the gas-phase dissociative electron attachment e⁻ + InCl2(NiPr2) → InCl(NiPr2) + Cl⁻ by PBE0-D3(BJ)//ωB97X-D3(BJ) (remark: not checked against measurements) => 0 K thermochemical limit for the reaction 0.17 eV
gas-phase ion-pair formation e⁻ + GaMe2(SiCl3) → GaMe(SiCl3)⁺ + CH3⁻ + e⁻ by PBE0-D3(BJ)//ωB97X-D3(BJ) (remark: not checked against measurements) => 0 K thermochemical limit for the reaction 9.60 eV
gas-phase ion-pair formation e⁻ + iPrCp → C8H10⁺ (SMILES CC(C)C1=CC=C[C]1) (rearranged) + H⁻ + e⁻, parent molecule: isopropylcyclopentadienyl radical by ωB97M-V//ωB97X-D3(BJ) (remark: not checked against measurements) => 0 K thermochemical limit for the reaction 11.29 eV
the gas-phase dissociative ionization e⁻ + WOCl4 → WOCl3 + Cl⁺ + 2 e⁻ by PBE0-D3(BJ)//ωB97X-D3(BJ) (remark: not checked against measurements) => 0 K thermochemical limit for the reaction 15.91 eV
gas-phase dissociative electron attachment e⁻ + GaMeF2 → GaMeF⁻ + F by ωB97M-V//ωB97X-D3(BJ) (remark: not checked against measurements) => 0 K thermochemical limit for the reaction 3.80 eV
the gas-phase dissociative ionization e⁻ + MoCp(OMe)2 → MoCp(OMe) + OCH3⁺ (rearranged) + 2 e⁻ by ωB97M-V//ωB97X-D3(BJ) (remark: not checked against measurements) => 0 K thermochemical limit for the reaction 10.44 eV
Cl⁺ fragment ion production via e⁻ + CuCl(N$_{2}$) → Cu(N$_{2}$) + Cl⁺ + 2e⁻ in the gas phase by ωB97M-V//ωB97X-D3(BJ) (remark: not checked against measurements; a ligand is only loosely held, with no true bond) => 0 K thermochemical limit for the reaction 17.73 eV
reaction TaO$_{2}$F(g) + e⁻ → TaO$_{2}$⁺(g) + F⁻(g) + e⁻ by ωB97M-V//ωB97X-D3(BJ) (remark: not checked against measurements) => 0 K thermochemical limit for the reaction 11.32 eV
gas-phase dissociative ionization e⁻ + HfF4(NMe3) → HfF4⁺ + NMe3 + 2 e⁻ by r2SCAN-D4//ωB97X-D3(BJ) (remark: not checked against measurements) => 0 K thermochemical limit for the reaction 14.92 eV
electron-induced ion-pair dissociation of gaseous GaH$_{2}$(NH$_{3}$) into NH$_{3}$⁺ and GaH$_{2}$⁻ by PBE0-D3(BJ)//ωB97X-D3(BJ) (remark: not checked against measurements) => 0 K thermochemical limit for the reaction 9.61 eV
gas-phase ion-pair formation e⁻ + InMe2(OH2) → InMe2⁻ + H2O⁺ + e⁻ by B2GP-PLYP-D3(BJ)//ωB97X-D3(BJ) (remark: not checked against measurements) => 0 K thermochemical limit for the reaction 11.52 eV
the gas-phase dissociative ionization e⁻ + SiMe2(CF3) → SiMe(CF3)⁺ + CH3 + 2 e⁻ by CCSD(T)//ωB97X-D3(BJ) (remark: not checked against measurements) => 0 K thermochemical limit for the reaction 11.67 eV
the gas-phase dissociative ionization e⁻ + HfEt(NMe2) → Hf(NMe2) + C2H5⁺ + 2 e⁻ by CCSD(T)//ωB97X-D3(BJ) (remark: not checked against measurements; the spin-orbit correction may lower a closed shell slightly too much) => 0 K thermochemical limit for the reaction 10.94 eV
gas-phase dissociative ionization e⁻ + WCpH2 → WCpH⁺ + H + 2 e⁻ by PBE0-D3(BJ)//ωB97X-D3(BJ) (remark: not checked against measurements; a ground state's spin is unsure) => 0 K thermochemical limit for the reaction 9.20 eV
the gas-phase ion-pair formation e⁻ + SiMe2(SH) → SiMe2⁺ + SH⁻ + e⁻ by CCSD(T)//ωB97X-D3(BJ) (remark: not checked against measurements) => 0 K thermochemical limit for the reaction 8.40 eV
the gas-phase ion-pair formation e⁻ + AlH3(PH3) → AlH2(PH3)⁺ + H⁻ + e⁻ by r2SCAN-D4//ωB97X-D3(BJ) (remark: not checked against measurements) => 0 K thermochemical limit for the reaction 8.80 eV
InClBr + Br⁻ channel of DEA to gaseous InClBr$_{2}$ by PBE0-D3(BJ)//ωB97X-D3(BJ) (remark: not checked against measurements) => 0 K thermochemical limit for the reaction -0.14 eV
gas-phase ion-pair formation e⁻ + BCl3(PMe3) → BCl2(PMe3)⁺ + Cl⁻ + e⁻ by PBE0-D3(BJ)//ωB97X-D3(BJ) (remark: not checked against measurements) => 0 K thermochemical limit for the reaction 6.48 eV
gas-phase dissociative ionization e⁻ + ZnH(hmds) → ZnH⁺ + hmds + 2 e⁻, hmds: bis(trimethylsilyl)amido by B2GP-PLYP-D3(BJ)//ωB97X-D3(BJ) (remark: not checked against measurements) => 0 K thermochemical limit for the reaction 12.04 eV
gas-phase dissociative electron attachment e⁻ + CHCl=CHCl → CHCl⁻ + CHCl, parent molecule: (Z)-1,2-dichloroethylene by CCSD(T)//ωB97X-D3(BJ) (remark: not checked against measurements; a ground state's spin is unsure; spin-contaminated) => 0 K thermochemical limit for the reaction 5.35 eV
the gas-phase dissociative ionization e⁻ + Ru(allyl)Br → Ru(allyl)⁺ + Br + 2 e⁻ by PBE0-D3(BJ)//ωB97X-D3(BJ) (remark: not checked against measurements) => 0 K thermochemical limit for the reaction 10.18 eV
AlF$_{2}$ + Cl⁻ channel of DEA to gaseous AlF$_{2}$Cl by B2GP-PLYP-D3(BJ)//ωB97X-D3(BJ) (remark: not checked against measurements) => 0 K thermochemical limit for the reaction 1.40 eV
CrO$_{2}$H + H⁻ channel of DEA to gaseous CrO$_{2}$H$_{2}$ by ωB97M-V//ωB97X-D3(BJ) (remark: not checked against measurements; unsure, as CCSD(T) disagrees; the double hybrid and the other functionals disagree) => 0 K thermochemical limit for the reaction 1.34 eV
gas-phase dissociative electron attachment e⁻ + InMe2(NC4H8) → InMe2⁻ + NC4H8, ligand: pyrrolidino by B2GP-PLYP-D3(BJ)//ωB97X-D3(BJ) (remark: not checked against measurements) => 0 K thermochemical limit for the reaction 1.47 eV
gas-phase dissociative ionization e⁻ + Ga(OMe)3 → Ga(OMe)2⁺ + OCH3 + 2 e⁻ by B2GP-PLYP-D3(BJ)//ωB97X-D3(BJ) (remark: not checked against measurements) => 0 K thermochemical limit for the reaction 11.06 eV
gas-phase ion-pair formation e⁻ + MeCp → C5H4⁻ (SMILES [C]1C=CC=C1) + CH3⁺ + e⁻, parent molecule: methylcyclopentadienyl radical by CCSD(T)//ωB97X-D3(BJ) (remark: not checked against measurements) => 0 K thermochemical limit for the reaction 12.53 eV
the gas-phase dissociative ionization e⁻ + Mg(NH2)(NEtMe) → Mg(NH2) + NEtMe⁺ (rearranged) + 2 e⁻ by B2GP-PLYP-D3(BJ)//ωB97X-D3(BJ) (remark: not checked against measurements) => 0 K thermochemical limit for the reaction 8.13 eV
gas-phase dissociative electron attachment e⁻ + PMe2(OtBu) → PMe2⁻ + OtBu by B2GP-PLYP-D3(BJ)//ωB97X-D3(BJ) (remark: not checked against measurements) => 0 K thermochemical limit for the reaction 3.15 eV
gas-phase dissociative electron attachment e⁻ + BCl2(SMe) → BCl2⁻ + SMe by r2SCAN-D4//ωB97X-D3(BJ) (remark: not checked against measurements) => 0 K thermochemical limit for the reaction 3.13 eV
gas-phase EI fragmentation PO$_{2}$F + e⁻ → [POF]⁺ + O + 2e⁻ by B2GP-PLYP-D3(BJ)//ωB97X-D3(BJ) (remark: not checked against measurements) => 0 K thermochemical limit for the reaction 16.59 eV
reaction AlH(OH)$_{2}$(g) + e⁻ → AlH(OH)(g) + OH⁻(g) by PBE0-D3(BJ)//ωB97X-D3(BJ) (remark: not checked against measurements) => 0 K thermochemical limit for the reaction 3.71 eV
gas-phase dissociative electron attachment e⁻ + Rh(C5Me5)(CO)2 → Rh(CO)2⁻ + C5Me5 by r2SCAN-D4//ωB97X-D3(BJ) (remark: not checked against measurements) => 0 K thermochemical limit for the reaction 1.40 eV